When an isolated [110] wire in vacuum, 0.63 nm in diameter, of rhodium (Rh) in Fm3̄m (longitudinal transport at 300 K, 6 atoms per period) is calculated with r2SCAN meta-GGA (remark: not checked against measurements; magnetic here, unlike the bulk, perhaps spuriously; functionals differ widely on its moments; a lower magnetic state may have been missed), the ballistic conductance is 5.11 G₀, the ballistic conductance per unit area is 1.29 ×10¹⁵ S/m², the ballistic conductance per area normalized to the bulk value is 0.557, the bulk-normalized conductivity (CRTA, same τ as bulk) is 0.434 and the relative contribution of the higher-conductance spin channel to the ballistic conductance is 50 %.